Computed values

* tetragonal ordered Mg₃In₀.₅Al₀.₅ [P4/mmm]: r2SCAN density of states N(E) averaged over approximately EF ± 0.2 eV 0.368 states/eV per atom
* rhombohedral CdS₂Se₂Sn₃ [R-3m]: r2SCAN-L (remark: doubtful: it includes the strain energy of another functional's geometry) formation enthalpy -0.5 eV per atom